Computed values

Formula & Space group & Case & Method & Remark & Result \\
\hline
low quartz (silica) & - & complex of a nitrogen substitutional on oxygen and a phosphorus substitutional on silicon (N_{O}–P_{Si}), charge -1, spin 1/2, about C1 symmetry, nucleus: P with 1 N at 1.56 Å and 3 O at 1.65 to 1.79 Å, part of the defect and with the most spin & DD-PBE0 on HSE06 geometries & this charge is never the stable one; the isotropic part lacks core polarization & ³¹P Fermi contact hyperfine constant 2919 MHz; dipolar ³¹P hyperfine coupling T (A∥ = A_iso + 2T) 147 MHz \\
gaseous GeHMeCl & - & name: chlorohydrido(methyl)germanium & ωB97X-D3(BJ) & - & Hirshfeld spin population on CH₃ 0.11; Hirshfeld spin population on the Cl atom 0.10 \\
(100) surface of HfF4 & - & reaction Hf* + 4 F* + 4 Zn(C2H5)2(g) → Hf vacancy + Hf(C2H5)4(g) + 4 ZnF(C2H5)(g) at a top Hf atom (originally bonded to 6 F), 1.52 nm² cell & rev-vdW-DF2//r²SCAN+rVV10 & r2SCAN+rVV10 missed its lab check on which materials etch & overall reaction energy per atom removed 7.52 eV \\
beta-silicon nitride & - & gold interstitial defect (Au_{i}), charge -2, spin 1/2, about Cs symmetry, nucleus: Si with 4 N at 1.69 to 1.75 Å, 3.17 Å from the atom with the most spin, mean of 2 alike & DD-PBE0 on HSE06 geometries & this charge is never the stable one; the isotropic part lacks core polarization & isotropic ²⁹Si hyperfine parameter A_iso -55.3 MHz; ²⁹Si anisotropic HFCC A_aniso (A∥ = A_iso + 2A_aniso) -2.90 MHz \\
Sc in place of Al paired with a vacancy of N at the 180° domain wall on (10-10) in wurtzite AlN & - & the zigzag inversion boundary IDB*, charge +1, defect at (0.333, 0.667, 0) and (0.667, 0.333, 0) of the non-polar parent's cell, one defect per 93 Å² of wall, wall moving held flat & HSE06 on r²SCAN+rVV10 geometries & not checked against measurements; uncorrected for its images' field, which can attract the wall & domain-wall step barrier through the defect, easier direction 2.260 eV; domain-wall step barrier through the defect, harder direction 2.381 eV; maximum cumulative energy rise as the domain wall passes the defect, easier direction 3.352 eV; maximum cumulative energy rise as the domain wall passes the defect, harder direction 3.361 eV \\
isolated neutral N–Sn atom pair & - & lowest electronic state found, spin-unrestricted & scalar-relativistic r²SCAN & - & 2M_S at R = 1 Å 1; 2M_S at R = 1.1 Å 1; 2M_S at R = 1.2 Å 1; 2M_S at R = 1.3 Å 1; 2M_S at R = 1.4 Å 1; 2M_S at R = 1.5 Å 1 \\
amorphous InGaZnO4 & - & O atom (bonded to 4 Zn; 2.43 Å from the defect) at an O vacancy (charge 0; the missing O was bonded to 1 In, 1 Ga and 2 Zn; nearest metals Zn at 1.5 Å, Ga at 2.0 Å, Zn at 2.3 Å, In at 2.9 Å and Ga at 3.3 Å) & HSE06 on r²SCAN geometries & such values missed their lab check; a learned potential made the glass & ¹⁷O QCC (C_Q) -1.66 MHz \\
amorphous Ga-Zn oxide (Ga:Zn = 2:1) & - & O atom (bonded to 3 Ga; 3.52 Å from the defect) at an O vacancy holding one H (charge -1; as H on metal; the missing O was bonded to 2 Ga and 1 Zn; nearest metals Ga at 1.3 Å, Ga at 2.0 Å, Zn at 2.1 Å, Ga at 3.1 Å and Ga at 3.3 Å) & LAK on r²SCAN geometries & such values missed their lab check; a learned potential made the glass; metals trap two of the electrons, and in HSE06 such forms are almost never as stable as charge +1 & ¹⁷O QCC (C_Q) 4.96 MHz \\
molybdenum phosphide & P-6m2 & suspended (11-20)-oriented film, 0.49 nm in thickness,, 3 atomic layers, 300 K, current along [1-100] & RPBE on rescaled r²SCAN geometries & not checked against measurements & ballistic conductance per unit width for a Fermi level shift of -0.2 eV 2.21 G₀/nm; ballistic conductance per unit width for a Fermi level shift of -0.1 eV 1.96 G₀/nm; ballistic conductance per unit width for a Fermi level shift of +0.1 eV 2.34 G₀/nm; ballistic conductance per unit width for a Fermi level shift of +0.2 eV 2.01 G₀/nm \\
the first transition state in the aqueous cleavage of the Si-N bond of Si(NH2)3-NHSi(NH2)3 (a cluster model of silicon nitride) by F⁻ & - & 3 further explicit waters, etchant at 1 mol/L, associative path; at this point: Si-F forms & B3LYP-D4/C-PCM & - & internuclear distance of the scissile Si–N bond to the leaving group 1.738 Å; imaginary frequency magnitude 149 cm-1; length of the partially formed Si-F bond 2.267 Å; angle between the incoming and leaving groups at the reaction center 81 deg \\
reaction CF3CHO(g) + e⁻ → CF2CHO⁺(g) + F(g) + 2e⁻ & - & parent molecule: trifluoroacetaldehyde & r²SCAN-D4//ωB97X-D3(BJ) & - & thermochemical onset at 0 K 13.98 eV \\
an isolated pair of neutral N and Hf atoms & - & lowest electronic state found, head-on collision, by centre-of-mass energy & scalar-relativistic CCSD(T) & not checked against measurements; lacks spin-orbit coupling, which matters here; less sure, as one determinant describes the pair poorly & distance of closest approach r0 at E = 100 eV 0.847 Å \\
[WOF2(OH)(H2O)2](aq) & - & distorted octahedral, doublet & ωB97M-V/SMD//B3LYP-D4 with no outer waters & - & HOMO energy -7.973 eV; LUMO energy (may be a diffuse state) 0.634 eV; ΔG_solv (implicit solvent) -199.3 kJ mol⁻¹; μ 15.98 D \\
non-crystalline In-Ga oxide of metal composition In:Ga = 1:1 & - & Ga atom (bonded to 4 O; 2.46 Å from the defect) at interstitial H (charge -1; as a hydroxyl; nearest metals Ga at 2.4 Å, Ga at 2.5 Å, Ga at 2.5 Å, Ga at 2.8 Å and In at 2.9 Å) & HSE06 on r²SCAN geometries & such values missed their lab check; a learned potential made the glass; it may ionize in a larger cell; metals trap two of the electrons, and in HSE06 such forms are almost never as stable as charge +1; includes a lasting rearrangement of the glass & NQCC C_Q for Ga-71 16.9 MHz \\
β-gallium oxide & - & phosphorus substitutional on oxygen (P_{O}), charge 0, spin 1/2, on the O site with 3 Ga at a mean 1.91 Å, about Cs symmetry, nucleus: Ga with 5 O at 1.95 to 2.18 Å and 1 P at 2.27 Å, 2.27 Å from the atom with the most spin, mean of 2 alike & HSE06 & this charge is never the stable one; the isotropic part lacks core polarization & isotropic hf interaction constant a of ⁶⁹Ga 29.8 MHz; ⁶⁹Ga anisotropic hyperfine parameter b (A∥ = a + 2b) 5.68 MHz \\
second transition state in the aqueous cleavage of the Si-Si bond of SiH3-SiH3 (a cluster model of silicon) by water & - & 3 further explicit waters, in pure water, direct path with no adduct; at this point: 2 H transfers & ωB97M-V/SMD//B3LYP-D4 & - & partial charge on the central Si from IAO population analysis 1.01 e; partial charge on the leaving silicon from intrinsic atomic orbital analysis -0.12 e \\
Cu2O(100) slab with 5.6 bridge-bonded OH per nm² (native Cu oxide model) & - & tetrakis(dimethylamido)hafnium adsorbed on a full inhibitor layer of acetylacetone (enol) (bound by Hacac + OH* → C5H7O2* + H2O; 2.8 per nm²), 1.43 nm² cell & transition-state theory on optB88-vdW//r²SCAN+rVV10 & not checked against measurements; with estimated vibrations & base-10 logarithm of the rate constant for desorption of the intact molecule in s⁻¹ at 150 °C 11.0; base-10 logarithm of the rate constant for desorption of the intact molecule in s⁻¹ at 250 °C 12.5 \\
3L-MoS2 in the AbA-BcB-AbA configuration & - & sites lettered from the bottom, anions in capitals, in an applied vertical field D/ε0, positive upward, atoms held fixed, steps are vacuum above minus below, without the applied field's own drop & rev-vdW-DF2 & not checked against measurements & electrostatic potential step at D/ε0 = 2 V/nm 3137.7 mV \\
InGaZnO4 (space group R3m) doped with 3.1×10²¹ cm⁻³ La on 25% of the Zn sites & - & crystal with Ga and Zn in separate layers, periodic array of neutral dopants, at the undoped r2SCAN lattice, no spin-orbit coupling & LAK on r²SCAN geometries & not checked against measurements; the valence band edge is ill-defined & doping-induced shift of the lowest sublevel of the split valence band edge -1.062 eV; spectral weight carried by the lowest component of the split valence band maximum 8 %; doping-induced shift of the second-lowest sublevel of the split valence band edge -0.908 eV; spectral weight of the second-lowest VBM-derived level 16 %; shift on doping of the third-lowest level into which the valence band edge splits -0.524 eV; spectral weight of the third-lowest level into which the valence band edge splits 41 % \\
gas-phase dissociative electron attachment e⁻ + MnCp(NH2) → Mn(NH2) + Cp⁻ & - & - & PBE0-D3(BJ)//ωB97X-D3(BJ) & not checked against measurements; a ground state's spin is unsure & thermochemical onset at 0 K 1.58 eV \\
Ge(100)-(2×1), with one H on each dimer atom & - & etch step (*Ge)2(*GeH)GeH + HF(g) → (*Ge)2(*GeH)GeF + H2(g) (HF replacing H), 1.28 nm² cell & HSE06-D3(BJ)//r²SCAN+rVV10 & not checked against measurements & initial-state adsorption energy Ead (negative for binding) -0.20 eV; energy of the separated products relative to the separated reactants -0.21 eV; ΔE (separated reactants → adsorbed products) -0.29 eV; desorption energy of the gas-phase product 0.08 eV \\
amorphous In-Ga oxide (In:Ga = 2:1) & - & O atom (bonded to 4 In; 3.37 Å from the defect) at an O vacancy holding one H (charge -1; as H on metal; the missing O was bonded to 2 In and 1 Ga; nearest metals In at 1.4 Å, In at 1.9 Å, Ga at 2.2 Å, In at 3.4 Å and In at 3.4 Å) & r2SCAN & not checked against measurements; a learned potential made the glass; metals trap two of the electrons, and in HSE06 such forms are almost never as stable as charge +1; without the cell's charged background, about 0.2 eV higher per unit of positive charge; with the core hole its sign may differ & ΔEB(O 1s, initial state) with respect to the pristine-film O average -0.20 eV; O 1s binding energy shift without final-state effects, relative to the same atom in the absence of the defect 0.02 eV \\
the reaction Mo((CH3)3CN)2(N(CH3)2)2* → Mo((CH3)3CN)2(N(CH3)2)* + N(CH3)2* on Mo(110) precovered with 9.1 NH per nm² & - & 1.75 nm² cell & harmonic transition-state theory on RPBE//rev-vdW-DF2 & the layer rearranges into a higher form than its reference, and a lower one may exist; may be too fast, as any rise to the separated fragments isn't counted & log10 of the unblocked reaction probability per gas-surface encounter at 300 °C (no blocking by the layer) -52.9 \\
Hf0.5Zr0.5O2 in the polar orthorhombic Pca2_1 structure with W replacing 12.5% of the cations and 6.25% of the cation sites left empty for charge compensation & - & stress-free, one quasi-random Zr14Hf12W4O64 cell, uniform polarization reversal with the polar and spacer layers swapping roles & PBEsol & not checked against measurements; the polar phase is strongly distorted & polarisation switching barrier 48.1 meV per formula unit; energy difference between the reversed and initial states at fixed dopant positions 37.7 meV per formula unit; ferroelectric polarization Ps along c, half of the total reversal 2P_s 41.7 μC cm⁻² \\
reaction Ti(Cp)* → Ti(cyclo[CCHCHCHCH])* + H* on Si/Ti-terminated C54-TiSi2(131) (axes a < b < c) & - & - & RPBE//rev-vdW-DF2 & this method puts whole depositions too far uphill & surface reaction energy ΔE, each adsorbate in its own cell 0.66 eV \\
amorphous InGaZnO_x (In/Ga/Zn molar ratio 2/3/1) & - & O atom (bonded to 2 Ga and 1 Zn at 1.78 to 2.00 Å), defect-free, quenched sample 1 & LAK on r²SCAN geometries & such values missed their lab check; a learned potential made the glass & ¹⁷O QCC (C_Q) -3.58 MHz \\
V_O defect in the interface region of a-HfO2 on a-In2O3 & - & 6.5 Å into the amorphous In2O3 from interface 1, at a site bonded to 4 In & HSE06 & one site in one model; one charge is only metastable; the glass itself may hold the carrier; a charge may be bound only by the small cell; a lower structure may be missing; this method missed its lab check & defect level (+2/+1) above EV of a-In2O3 2.52 eV; trap depth below the conduction band of amorphous In2O3, +2/+1 transition -0.48 eV; defect level (+2/+1) above EV of a-HfO2 2.72 eV; trap depth below the conduction band of amorphous HfO2, +2/+1 transition 2.84 eV \\
the gas-phase reaction Al(CH3CH(CH3)O)(CH3)2 → Al(CH3)3 + CH3CHO & - & - & CCSD(T)//PBE0-D3(BJ) & the same calculation in ωB97M-V missed its lab check on main-group barriers; the saddle lies below the separated products & Eyring activation enthalpy at 298 K (single step) 169.0 kJ mol⁻¹ \\
non-crystalline In-Ga oxide of metal composition In:Ga = 3:1 & - & Ga atom (bonded to 5 O; 3.11 Å from the defect) at an O vacancy holding one H (charge +1; as H on metal; the missing O was bonded to 3 In and 1 Ga; nearest metals Ga at 1.7 Å, In at 2.2 Å, In at 2.5 Å, Ga at 3.3 Å and In at 3.4 Å) & r2SCAN & such values missed their lab check; a learned potential made the glass; the sign means little, as η is near 1 & NQCC C_Q for Ga-71 -12.9 MHz; asymmetry parameter of the nuclear quadrupole interaction 0.91 \\
ordered Ga0.125Al0.875N & Cm & sodium substitutional on aluminum (Na_{Al}), an ordered alloy, on the 2a site with 4 N neighbours at a mean 1.90 Å & r²SCAN with HSE06 band edges & a further charge may be stable & most positive thermodynamically stable charge state 0.00 e \\
amorphous HfO2 film surface with an areal OH density of 6.7/nm² & - & reaction O-H* + Ru(EtCp)2 → O-Ru(EtCp)* + EtCpH (Ru(EtCp)2 = bis(ethylcyclopentadienyl)ruthenium) at a full inhibitor layer of (dimethylamino)trimethylsilane (bound by SiMe3(NMe2) + H* → SiC3H9* + C2H7N; 2.5 per nm²), less one molecule per cell,, 1.19 nm² cell, gas at 10 Pa & transition-state theory on HSE06-D3(BJ)//r²SCAN+rVV10 & not checked against measurements; from a constrained structure, not a true saddle; one patch of a glass that a learned potential made; with estimated vibrations & Arrhenius parameter Ea for the rate constant from the adsorbed state at 250 °C 2.66 eV; decadic logarithm of the rate coefficient in s⁻¹ for reaction out of the adsorbed state at 250 °C -13.1; log10(k_−1/s⁻¹) for the reverse step at 250 °C 8.4; log10 of the reactive sticking coefficient at 250 °C -20.4 \\
Ca-Ti co-doped wurtzite AlN with 8.33% Ca and 8.33% Ti on the cation sites & - & (0001) film at -1% biaxial strain, one quasi-random Al40Ca4Ti4N48 cell, single domain & r2SCAN & not checked against measurements & e33 1.40 C/m²; e31 -0.57 C/m²; e15 -0.38 C/m²; effective piezoelectric stress coefficient e31,f of a clamped film -1.09 C/m² \\